r²SCAN gives Rb2Au2ICl5 (P1, triclinic) an average nearest-neighbor distance for chlorine atoms of 2.339 Å.

r²SCAN predicts that CsGeBrCl2 (Cm, monoclinic) has an average nearest-neighbor distance for chlorine atoms of 2.356 Å and an average nearest-neighbor distance for bromine atoms of 2.602 Å.